1. HgAsP (R3m, No. 160), (11-20) face, film thickness 10.2 Å: HSE06 theoretical direct gap Eg,dir 0.604 eV
2. TiSn2Se6 (C2/m): r2SCAN+D3(BJ) (remark: doubtful: the gap is so narrow that the bands may be crossed or inverted) theoretical direct gap Eg,dir 0.443 eV
3. mercury zinc sulfide HgZn2S3 (Imm2, No. 44): HSE06 theoretical direct gap Eg,dir 2.031 eV
4. cesium hexachloroplumbate(IV) (P-3m1, No. 164): HSE06 theoretical direct gap Eg,dir 2.791 eV
5. titanium platinum selenide TiPtSe4 (C2/m, No. 12), sheet, 2-layer stack: rVV10 theoretical direct gap Eg,dir 0.783 eV
6. Ti2TeSe6 (C2/m, No. 12): HSE12 theoretical direct gap Eg,dir 0.893 eV
7. GaGeSe (R-3m, No. 166), sheet, 2-layer stack: HSE06+D3 theoretical direct gap Eg,dir 1.243 eV
8. NaSr3Sb2H (Immm, No. 71), (100) face, film thickness 9.4 Å: r2SCAN theoretical direct gap Eg,dir 0.400 eV
9. HfSSe (C2/m, No. 12), sheet, 2-layer stack: r2SCAN+D3(BJ) theoretical direct gap Eg,dir 1.110 eV
10. ordered In0.25Ga0.5Al0.25P (P3m1, No. 156), (11-20) face, film thickness 9.8 Å: HISS theoretical direct gap Eg,dir 2.714 eV
11. BaSO4 (Pnma), (100) surface, 13.3 Å film: HSE12+SOC theoretical direct gap Eg,dir 6.184 eV
12. YHBrI (P-3m1, No. 164), sheet, 2-layer stack: MS0 theoretical direct gap Eg,dir 3.942 eV